Calculated properties

## Zn2Cd2SeS3 in P1
DFT-r2SCAN results
hole mass (harmonic mean over directions): 0.442 m_e